{"compound": "Cs2P3", "space_group": "Fmmm", "system": "(001) surface, ending in half a plane of Cs over P, from the bulk band edges", "method": "HSE06", "remark": "The ionisation energy lies outside the usual range, so it may be wrong", "ionization potential [eV]": 1.57}
{"compound": "scheelite SrWO4", "space_group": "I41/a", "system": "Sr on W's site", "method": "r2SCAN with HSE06 band edges", "trap level Et − Ev (0/-1) [eV]": 2.14, "trap depth Ec − Et (0/-1) [eV]": 3.91, "trap level Et − Ev (-3/-4) [eV]": 3.31, "trap depth Ec − Et (-3/-4) [eV]": 2.74}
{"compound": "KAu(IO3)4", "space_group": "C2", "system": "(100) surface, ending in half a plane of O over half a plane of O and I, from the bulk band edges", "method": "r2SCAN", "ionization potential [eV]": 8.15}
{"compound": "monoclinic Sn2Mg2As3P", "space_group": "C2", "system": "V_Sn center", "method": "r2SCAN+rVV10 with HSE06 band edges", "remark": "further charges may be stable", "zero-phonon line for electron capture in charge state +1 [eV]": 1.20, "relaxation energy for electron capture in charge state +1 [eV]": 0.40, "free-to-bound emission peak (radiative electron capture, initial q = +1) [eV]": 0.79, "emission linewidth at room temperature for electron capture by the +1 charge state [eV]": 0.35}
{"compound": "orthorhombic MgCa3Te4", "space_group": "Cmmm", "system": "(010) surface, terminated by Ca2Te2 over CaMgTe2, from the bulk band edges", "method": "r2SCAN+rVV10", "electron affinity χ [eV]": 2.47}
{"compound": "tetragonal CdAg2SiSe4", "space_group": "I-42m", "system": "Ag_Cd center, optimal growth conditions for forming the defect", "method": "r2SCAN+rVV10 with HSE06 band edges", "remark": "further charges may be stable", "defect formation energy ΔHD,q (q = -1, EF = EV) [eV]": 0.71}
{"compound": "monoclinic NbCa7Si4O17F", "space_group": "Pc", "system": "V_Ca center, on the 2a site, fractional coordinates 0, 0.12, 0", "method": "r2SCAN with HSE06 band edges", "zero-phonon line for electron capture in charge state -1 [eV]": 3.42, "relaxation energy for electron capture in charge state -1 [eV]": 1.35, "average vibrational quantum for electron capture by a centre of charge -1 [meV]": 73, "lower limit of the Huang-Rhys parameter for electron capture at q = -1": 18.5, "classical barrier for electron capture by multiphonon emission at a center of charge -1 [eV]": 0.79, "free-to-bound emission peak (radiative electron capture, initial q = -1) [eV]": 2.07}
{"compound": "monoclinic ScSr2SbO6", "system": "(10-1) surface, terminated by O over O and O", "method": "r2SCAN", "outward relaxation of surface O atoms relative to the slab center [Å]": -0.35}
{"compound": "zinc-blende ZnSe", "system": "molybdenum interstitial migration, q=+3, unpaired electrons: 3", "method": "r2SCAN", "remark": "this method missed its lab check", "E_mig for diffusion in three dimensions [eV]": 1.44}
{"compound": "tetragonal Bi2ErO4Cl", "space_group": "P4/mmm", "system": "V_Er center", "method": "r2SCAN with HSE06 band edges", "remark": "further charges may be stable; 4f levels left out", "trap level Et − Ev (+3/+1) [eV]": 0.22, "trap depth Ec − Et (+3/+1) [eV]": 2.23, "trap level Et − Ev (+1/-2) [eV]": 0.76, "trap depth Ec − Et (+1/-2) [eV]": 1.69, "trap level Et − Ev (-2/-3) [eV]": 1.11, "trap depth Ec − Et (-2/-3) [eV]": 1.33}
{"compound": "orthorhombic In2Mg5", "space_group": "Ibam", "system": "(010) surface, terminated by half a plane of Mg over Mg and In", "method": "r2SCAN", "work function Φ [eV]": 3.70}
{"compound": "hexagonal LaSeF", "space_group": "P63/mmc", "system": "V_F center", "method": "r2SCAN with HSE06 band edges", "trap level Et − Ev (+1/0) [eV]": 2.52, "trap depth Ec − Et (+1/0) [eV]": 0.10}